Computed values

CaMg14ZnO16 (I4/mmm); HSE; net magnetization: 0.00 Bohr magnetons per atom